Computed values

LiPb2GaBr6 (space group R3) | r2SCAN shifted to the HSE06 gap with spin–orbit coupling | calculated onset above band gap 0.29 eV | onset of direct absorption at 10 per μm 3.36 eV | direct absorption at 589 nm 0.00 per μm | efficiency of an ideal solar cell 0.5 μm thick by direct absorption 10.2 %
CdBaSbF (space group No. 129) | r2SCAN+rVV10 shifted to the HSE06 gap | calculated onset above band gap 1.42 eV | onset of direct absorption at 10 per μm 2.67 eV | direct absorption at 589 nm 0.29 per μm | efficiency of an ideal solar cell 0.5 μm thick by direct absorption 5.7 %
YBe3As3 (space group R-3) | r2SCAN shifted to the HSE06 gap | calculated onset above band gap 0.90 eV | onset of direct absorption at 10 per μm 2.14 eV | direct absorption at 589 nm 8.3 per μm | efficiency of an ideal solar cell 0.5 μm thick by direct absorption 10.2 %
C14H11BrN2O4 (space group No. 2) | r2SCAN+rVV10 shifted to the HSE06 gap | calculated onset above band gap 0.02 eV | onset of direct absorption at 10 per μm 2.65 eV | direct absorption at 589 nm 0.00 per μm | efficiency of an ideal solar cell 0.5 μm thick by direct absorption 9.4 %
NiSb2Se4 (space group No. 12) | r2SCAN+rVV10 shifted to the HSE06 gap | calculated onset above band gap 0.18 eV | onset of direct absorption at 10 per μm 1.69 eV | direct absorption at 589 nm 27 per μm | efficiency of an ideal solar cell 0.5 μm thick by direct absorption 29.0 %
Ti2CaO4 (space group No. 63) | r2SCAN+U shifted to the HSE06 gap | calculated onset above band gap 0.18 eV | onset of direct absorption at 10 per μm 4.09 eV | direct absorption at 589 nm 0.00 per μm | efficiency of an ideal solar cell 0.5 μm thick by direct absorption 14.5 %
UAu2Tl2Te4 (space group No. 12) | r2SCAN+rVV10 shifted to the HSE06 gap | calculated onset above band gap 0.42 eV | onset of direct absorption at 10 per μm 1.75 eV | direct absorption at 589 nm 21 per μm | efficiency of an ideal solar cell 0.5 μm thick by direct absorption 19.0 %
CaCu2GeSe4 (space group I-42m) | r2SCAN shifted to the HSE06 gap | calculated onset above band gap 0.11 eV | onset of direct absorption at 10 per μm 2.42 eV | direct absorption at 589 nm 3.5 per μm | efficiency of an ideal solar cell 0.5 μm thick by direct absorption 23.4 %
orthorhombic PdS2 | r2SCAN+rVV10 shifted to the HSE06 gap | calculated onset above band gap 0.98 eV | onset of direct absorption at 10 per μm 2.03 eV | direct absorption at 589 nm 12 per μm | efficiency of an ideal solar cell 0.5 μm thick by direct absorption 9.4 %
Sb2OS2 (space group No. 129) | r2SCAN+rVV10 shifted to the HSE06 gap | calculated onset above band gap 0.00 eV | onset of direct absorption at 10 per μm 0.52 eV | direct absorption at 589 nm 63 per μm | efficiency of an ideal solar cell 0.5 μm thick by direct absorption 13.0 %
MnAgBrCl6 (space group No. 5) | r2SCAN+U+rVV10 shifted to the HSE06 gap | calculated onset above band gap 0.08 eV | onset of direct absorption at 10 per μm 2.00 eV | direct absorption at 589 nm 11 per μm | efficiency of an ideal solar cell 0.5 μm thick by direct absorption 30.2 %
LuCmSe3 (space group No. 63) | r2SCAN+rVV10 shifted to the HSE06 gap | calculated onset above band gap 0.93 eV | onset of direct absorption at 10 per μm 2.76 eV | direct absorption at 589 nm 1.3 per μm | efficiency of an ideal solar cell 0.5 μm thick by direct absorption 11.7 %
Zr3CdK2S8 (space group No. 160) | r2SCAN+rVV10 shifted to the HSE06 gap | calculated onset above band gap 0.21 eV | onset of direct absorption at 10 per μm 2.28 eV | direct absorption at 589 nm 0.00 per μm | efficiency of an ideal solar cell 0.5 μm thick by direct absorption 16.2 %
AgSiP (space group No. 160) | r2SCAN shifted to the HSE06 gap | calculated onset above band gap 0.35 eV | onset of direct absorption at 10 per μm 1.86 eV | direct absorption at 589 nm 17 per μm | efficiency of an ideal solar cell 0.5 μm thick by direct absorption 21.4 %
Cs2RbNpO5 (space group Immm) | r2SCAN shifted to the HSE06 gap with spin–orbit coupling | calculated onset above band gap 0.22 eV | onset of direct absorption at 10 per μm 4.05 eV | direct absorption at 589 nm 0.00 per μm | efficiency of an ideal solar cell 0.5 μm thick by direct absorption 5.9 %
LiAuThTe3 (space group Cmcm) | r2SCAN+rVV10 shifted to the HSE06 gap | calculated onset above band gap 0.45 eV | onset of direct absorption at 10 per μm 2.15 eV | direct absorption at 589 nm 6.0 per μm | efficiency of an ideal solar cell 0.5 μm thick by direct absorption 22.8 %
NpCuBiO6 (space group No. 163) | r2SCAN shifted to the HSE06 gap | calculated onset above band gap 0.02 eV | onset of direct absorption at 10 per μm 1.70 eV | direct absorption at 589 nm 26 per μm | efficiency of an ideal solar cell 0.5 μm thick by direct absorption 30.3 %
Tl3OAt (space group No. 194) | r2SCAN+rVV10 shifted to the HSE06 gap | calculated onset above band gap 0.03 eV | onset of direct absorption at 10 per μm 2.33 eV | direct absorption at 589 nm 4.1 per μm | efficiency of an ideal solar cell 0.5 μm thick by direct absorption 28.9 %
ZnRaPH (space group No. 156) | r2SCAN shifted to the HSE06 gap | calculated onset above band gap 0.18 eV | onset of direct absorption at 10 per μm 2.37 eV | direct absorption at 589 nm 0.00 per μm | efficiency of an ideal solar cell 0.5 μm thick by direct absorption 14.9 %
Mn2Sr3O6 (space group No. 139) | r2SCAN+U shifted to the HSE06 gap | calculated onset above band gap 0.34 eV | onset of direct absorption at 10 per μm 3.86 eV | direct absorption at 589 nm 0.00 per μm | efficiency of an ideal solar cell 0.5 μm thick by direct absorption 4.2 %
P2Se7 (space group No. 2) | r2SCAN+rVV10 shifted to the HSE06 gap | calculated onset above band gap 0.14 eV | onset of direct absorption at 10 per μm 2.15 eV | direct absorption at 589 nm 8.0 per μm | efficiency of an ideal solar cell 0.5 μm thick by direct absorption 23.2 %
Am4Pa2O11 (space group No. 5) | r2SCAN shifted to the HSE06 gap | calculated onset above band gap 0.04 eV | onset of direct absorption at 10 per μm 2.22 eV | direct absorption at 589 nm 0.00 per μm | efficiency of an ideal solar cell 0.5 μm thick by direct absorption 18.7 %
Ti4Ca4O11 (space group No. 6) | r2SCAN+U shifted to the HSE06 gap | calculated onset above band gap 0.08 eV | onset of direct absorption at 10 per μm 1.17 eV | direct absorption at 589 nm 11 per μm | efficiency of an ideal solar cell 0.5 μm thick by direct absorption 28.0 %
RbNaTlSb (space group R3m) | r2SCAN+rVV10 shifted to the HSE06 gap | calculated onset above band gap 0.42 eV | onset of direct absorption at 10 per μm 1.46 eV | direct absorption at 589 nm 27 per μm | efficiency of an ideal solar cell 0.5 μm thick by direct absorption 20.2 %
AsS2 (space group No. 5) | r2SCAN+rVV10 shifted to the HSE06 gap | calculated onset above band gap 0.32 eV | onset of direct absorption at 10 per μm 3.20 eV | direct absorption at 589 nm 0.00 per μm | efficiency of an ideal solar cell 0.5 μm thick by direct absorption 5.7 %
Ru3ErBa4O12 (space group No. 8) | r2SCAN shifted to the HSE06 gap (remark: 4f levels left out) | calculated onset above band gap 0.12 eV | onset of direct absorption at 10 per μm 1.80 eV
Zn2SnSiAs4 (space group I-42m) | r2SCAN shifted to the HSE06 gap | calculated onset above band gap 0.11 eV | onset of direct absorption at 10 per μm 1.88 eV | direct absorption at 589 nm 16 per μm | efficiency of an ideal solar cell 0.5 μm thick by direct absorption 22.3 %
MoTiSr2O6 (space group No. 12) | r2SCAN+U shifted to the HSE06 gap | calculated onset above band gap 0.52 eV | onset of direct absorption at 10 per μm 2.53 eV | direct absorption at 589 nm 1.3 per μm | efficiency of an ideal solar cell 0.5 μm thick by direct absorption 9.1 %
Be2TeSe (space group No. 115) | r2SCAN shifted to the HSE06 gap | calculated onset above band gap 1.08 eV | onset of direct absorption at 10 per μm 4.96 eV | direct absorption at 589 nm 0.00 per μm | efficiency of an ideal solar cell 0.5 μm thick by direct absorption 2.3 %
Na4Ge2Te5 (space group No. 2) | r2SCAN+rVV10 shifted to the HSE06 gap | calculated onset above band gap 0.24 eV | onset of direct absorption at 10 per μm 2.21 eV | direct absorption at 589 nm 6.5 per μm | efficiency of an ideal solar cell 0.5 μm thick by direct absorption 21.4 %
LuTlTe2 (space group No. 166) | r2SCAN+rVV10 shifted to the HSE06 gap | calculated onset above band gap 1.65 eV | onset of direct absorption at 10 per μm 3.07 eV | direct absorption at 589 nm 0.00 per μm | efficiency of an ideal solar cell 0.5 μm thick by direct absorption 3.2 %
OsBi2SrO8 (space group No. 65) | r2SCAN shifted to the HSE06 gap with spin–orbit coupling | calculated onset above band gap 0.23 eV | onset of direct absorption at 10 per μm 0.77 eV | efficiency of an ideal solar cell 0.5 μm thick by direct absorption 12.7 %